With MS-PBEl, we obtain for the BaAsF (100) surface [#63] (8.9 Å thick film) a calculated band gap Eg of 0.00 eV. With SevenNet-0 (machine-learned potential), we obtain for a V_O^{0} center (6-fold site) in RhMgSr2O6 [#87] (relative to the pure elements, supercell of 30 atoms) (remark: not the ground state) a formation enthalpy of 0.68 eV. With HSE06+D3(BJ), we obtain for Mo4TiS8Se2 [#8] (remark: doubtful: it includes the strain energy of another functional's geometry) an E_form of -1.03 eV per atom. Calculations on an O_i^{0} center in Ru5Nb3B2 [#127] (simulation box of 40 atoms) with r2SCAN yield a N(E) within ~0.4 eV of EF of 0.289 states/eV per atom. Calculations on the MoTaHf2Si2 (100) surface [#31] (5.3 Å thick film) with LDA (remark: doubtful: it includes the strain energy of another functional's geometry) yield a surface formation energy of 3.02 J/m². Calculations on YScIr6B [F-43m] with r2SCAN yield an isotropic aggregate VS of 2.868 km/s and an elastic Debye temperature θD of 387.2 K. With rVV10, we obtain for TaMo3Se2S4Te2 [Cm] an E_form of -0.70 eV per atom. With r2SCAN, we obtain for ZnGeSbP [#24] an average volume per atom of 23.9 Å³/atom.